SrCuPS4 in I-4 by r2SCAN+rVV10 and r2SCAN -> stiffness matrix element C11 64.4 GPa, stiffness matrix element C12 27.4 GPa, stiffness matrix element C13 29.8 GPa, stiffness matrix element C33 34.1 GPa, stiffness matrix element C44 15.9 GPa, stiffness matrix element C66 10.8 GPa
La3AlSe6 in Cmc21 by r2SCAN+rVV10 and r2SCAN -> stiffness matrix element C44 18.2 GPa, stiffness matrix element C55 17.6 GPa, stiffness matrix element C66 19.6 GPa
BiTeO4 in Cc by r2SCAN -> stiffness matrix element C46 -0.4 GPa
Mg2HfSnO6 in R3 by r2SCAN -> stiffness matrix element C15 -3.5 GPa
Hg3BeTe4 in P-43m by r2SCAN+rVV10 and r2SCAN -> stiffness matrix element C11 61.3 GPa, stiffness matrix element C12 40.3 GPa, stiffness matrix element C44 23.9 GPa
CdZn2S3 in Cc by r2SCAN -> stiffness matrix element C11 118 GPa, stiffness matrix element C12 54.4 GPa, stiffness matrix element C13 44.6 GPa, stiffness matrix element C22 119 GPa, stiffness matrix element C23 45.4 GPa, stiffness matrix element C33 122 GPa
ordered Sn0.25Ge0.75S in Pm by r2SCAN+rVV10 and r2SCAN -> stiffness matrix element C11 39.8 GPa, stiffness matrix element C12 36.7 GPa, stiffness matrix element C13 11.5 GPa, stiffness matrix element C22 95.2 GPa, stiffness matrix element C23 16.6 GPa, stiffness matrix element C33 49.2 GPa
CdZn2O3 in Cc by r2SCAN -> stiffness matrix element C44 28.3 GPa, stiffness matrix element C55 24.8 GPa, stiffness matrix element C66 38.1 GPa, stiffness matrix element C15 19.8 GPa, stiffness matrix element C25 -15.1 GPa, stiffness matrix element C35 0.8 GPa